{"compound": "a C vacancy near the interface of SiO2 on 4H-SiC(11-20)", "system": "5.3 Å into the 4H-SiC from interface 1, at a site bonded to 4 Si", "method": "HSE06", "remark": "one site in one model; a metastable level; this method missed its lab check; includes rebonding", "optical transition level for charge -1 → -2 above E_V of 4H-SiC [eV]": 3.61, "relaxation energy after the vertical transition from charge -1 to -2 [eV]": 0.84, "optical transition level for charge -2 → -1 above E_V of 4H-SiC [eV]": 2.18, "relaxation energy after the vertical transition from charge -2 to -1 [eV]": 0.60, "mass-weighted atomic displacement on charge capture or emission, ΔQ (-1/-2) [amu^½ Å]": 4.6}